DFT results

Ca2AgAuP2 in C2/m by HSE06 hybrid DFT → energy of mixing from CaAuP and CaAgP in the P63/mmc structure 3.981 meV/atom